First-principles data

Calculations on BAlPSb (space group I212121, #24) with HSE06 (remark: doubtful: it includes the strain energy of another functional's geometry) yield a formation energy per atom of -0.02 eV per atom.

Calculations on MgSnS3 (space group C2/c, #15) with PBEsol yield a formation energy per atom of -0.77 eV per atom.

With PET-OMAD-S (machine-learned potential), we obtain for PdAu (space group R-3m, #166) (+3% equibiaxial strain in (11-20)) a cell volume per atom of 16.2 Å3/atom.

Calculations on YPt2Ge2 (space group I4/mmm, #139) with HSE06 yield a D(E) averaged from about 0.2 eV below to about 0.2 eV above EF of 0.387 states/eV per atom.

With r2SCAN, we obtain for MoRu4Cu (space group I422, #97) a volumetric mass density of 10.98 g/cm^3, an average nearest-neighbor distance ⟨dNN⟩ of 2.428 angstrom, an a-axis length of 5.912 angstrom, a unit cell dimension c of 4.879 angstrom and an average of the 5 shortest interatomic distances from the Ru site of 2.544 angstrom.

With r2SCAN, we obtain for Zn4Mg3Se3Te4 (space group R3m, #160) a volumetric mass density of 4.599 g/cm^3, an average nearest-neighbor distance ⟨dNN⟩ of 2.589 angstrom, an a-axis length of 4.273 angstrom, a unit cell dimension c of 74.11 angstrom and an average of the 4 shortest interatomic distances from the Mg site of 2.696 angstrom.

Calculations on LiSc2BiO6 (space group R3, #146) (ordering with R3 symmetry, 12% of pairs unlike) with PBEsol yield a conduction-band effective mass of 0.41 m0.

With RPA@PBEsol, we obtain for antiperovskite Cu4N (remark: doubtful: it includes the strain energy of another functional's geometry) a formation energy per atom of 0.30 eV per atom.